{"formula": "bixbyite In2O3", "sg": "Ia-3, #206", "case": "gold dopant on an indium site, In(S6) site, q = 0", "xc": "r2SCAN meta-GGA", "Au displacement from the ideal lattice site [Å]": 0.00}